Simulation summary

Q: What does r2SCAN meta-GGA give for a Ga atom (bonded to 4 O; 3.40 Å from the defect) at an O vacancy holding one H (charge -1; as H on metal; the missing O was bonded to 1 In, 1 Ga and 1 Zn; nearest metals Ga at 1.7 Å, Zn at 1.9 Å, Zn at 2.9 Å, In at 3.2 Å and In at 3.6 Å) in low-density amorphous InGaZnO<sub>4</sub> (5.24 g/cm³) (remark: such values missed their lab check; a learned potential made the glass; it may ionize in a larger cell; metals trap two of the electrons, and in HSE06 such forms are almost never as stable as charge +1)?
A: The C_Q (e²qQ/h) of ⁷¹Ga is 12.1 MHz and the quadrupolar asymmetry parameter η<sub>Q</sub> is 0.82.